Calculated properties

| formula | system | method | result |
|---|---|---|---|
| post-reactive complex in the gas-phase abstraction reaction of RuOF4 with SiCl3 to give RuOF3 and SiCl3F | calculated as a doublet | ωB97X-D3(BJ) | entropy at 298 K and 1 bar relative to the separated reactants -140.7 J/(mol K); total Hirshfeld charge on the first reactant's atoms -0.27 e; net spin population on the first reactant's atoms 1.00 |
| prereactive complex in the gas-phase abstraction reaction of NbCl5 with SiCl3 forming NbCl4 and SiCl4 | calculated as a doublet | ωB97X-D3(BJ) | entropy at 298 K and 1 bar relative to the separated reactants -158.7 J/(mol K); Nb-Cl distance (additional bond between the two reactants) 2.86 Å; Nb-Cl Mayer bond order (additional bond between the two reactants) 0.34; total Hirshfeld charge on the first reactant's atoms -0.06 e; net spin population on the first reactant's atoms 0.10 |
| the reactant complex of the gas-phase reaction CH3C(O)OH + SiH(NH2)3 → H2 + Si(NH2)3(OC(O)(CH3)) | singlet; second reactant: a molecular model of a hydride on nitride; surface modeled: silicon nitride | ωB97X-D3(BJ) | entropy at 298 K and 1 bar relative to the separated reactants -156.7 J/(mol K); H-N distance (additional bond between the two reactants) 1.78 Å; H-N Mayer bond order (additional bond between the two reactants) 0.14; total Hirshfeld charge on the first reactant's atoms -0.08 e |
| reactant-complex minimum on the gas-phase potential energy surface for the addition MoOCl4 + H2O → Mo(OH)2Cl4 | multiplicity: singlet | ωB97X-D3(BJ) | entropy at 298 K and 1 bar relative to the separated reactants -127.3 J/(mol K); total Hirshfeld charge on the first reactant's atoms -0.14 e |